Calculated properties

GGA-PBEsol run on AuMnPd₁₄ (P4/mmm), cadmium-on-palladium substitution (site 3 of 5), 1/28 substitution finished: density of states within about 0.4 eV of the Fermi level = 1.340 states/eV per atom, spin polarisation near the Fermi level = 5.49 %, largest spin moment on one atom = 3.982 μB
GGA-PBEsol run on HgKSe (001) surface (C2/m), thickness t = 7.2 Å finished: ionization energy = 3.33 eV
HSE06 hybrid DFT run on Mg₂Ru₂Sn, slab cut parallel to the (100) plane, thickness ≈ 10 Å, indices referred to the ordered cell, Ag substituted for the outermost Mg finished: calculated band gap = 0.00 eV
r2SCAN meta-GGA run on As₂CaCu₂F₂Pb (Imma) finished: volume = 17.5 Å³/atom
HSE06 hybrid DFT run on pyrite-type GeN₂ (Pa3̄), rhodium-on-germanium substitution, 1/16 substitution finished: calculated widest gap near the Fermi level = 2.923 eV, calculated gap between filled and empty levels = 0.345 eV, net spin moment of the cell = 1 μB, largest spin moment on one atom = 0.382 μB
PBEsol+DMFT run on Fe3Pd2 (P4/mmm) finished: largest lasting moment of a d shell in the paramagnet = 2.808 μB, largest instantaneous moment of a d shell = 2.942 μB
HISS run on FeRh₃Sc₄ (I4/mmm), neutral vacancy on the rhodium sublattice (site 1 of 2), 32-atom supercell finished: density of states within about 0.4 eV of the Fermi level = 0.334 states/eV per atom
GGA-PBEsol run on Pt3Au2 (C2/m) finished: volume = 15.7 Å³/atom
r2SCAN meta-GGA run on Ca3Ir2B (C2/c) finished: energy of formation = -0.51 eV/atom
GGA-PBEsol run on CuLa₃ (110) surface (P4/mmm), thickness t = 5.1 Å finished: density of states within about 0.2 eV of the Fermi level = 1.796 states/eV per atom
HSE06 hybrid DFT run on MgPb₆S₆Se₂Zn (Imm2) finished: energy of formation = -0.62 eV/atom
BLYP run on HfMnSb₂ (101̄0) surface (P3̄m1), thickness t = 10.3 Å finished: work function = 4.24 eV
r2SCAN meta-GGA run on Ba₂Hf₃O₈ (C2/m) finished: lattice constant a = 12.54 Å, lattice constant b = 6.535 Å, lattice constant c = 5.502 Å, density = 7.365 g/cm³, mean distance to the nearest neighbour = 2.140 Å, β of the conventional cell = 110.3 °
r2SCAN+rVV10 run on Br₂O₂Pb₄S (C2/m) finished: hole mass (harmonic mean over directions) = 1.256 m_e
r2SCAN+D3(BJ) run on ordered Sr₀.₇Ca₀.₃ (P1̄) finished: volume = 51.2 Å³/atom
MACE-MPA-0 (machine-learned potential) run on LaSSbZn (R3̄m), phosphorus-on-antimony substitution, 1/8 substitution finished: substitution energy = -0.05 eV